Simulation summary

At the transition-state theory on r2SCAN+rVV10 level, the etch step (*O)SiF3 + Cl2(g) → *OCl + SiClF3(g) (Cl2 breaking the last Si-O back bond; once the site has reacted with 3 HF) on bare (0001) surface of α-quartz SiO$_{2}$, capped by siloxane (Si–O–Si) bridges (1.44 nm² cell) (remark: this method missed its lab check on barriers; a lower path may exist) shows a log10 of the rate of passage through the TS in s⁻¹ per free site from the gas-phase reactant at 1 Torr and 25 °C of -41.1, a log10 of the rate of passage through the TS in s⁻¹ per free site from the gas-phase reactant at 1 Torr and 250 °C of -22.6, a log10 of the rate of passage through the TS in s⁻¹ per free site from the gas-phase reactant at 1 Torr and 600 °C of -12.7, a log10 of the rate constant in s⁻¹ for passage from the adsorbed state through the TS at 25 °C of -34.9 and a log10 of the rate constant in s⁻¹ for passage from the adsorbed state through the TS at 250 °C of -15.2.